[TPSS] L12 TiIr3 (space group Pm-3m), at 8 GPa: density of states within about 0.2 eV of the Fermi level = 0.659 states/eV per atom, mean Fermi velocity = 4.890 10⁵ m/s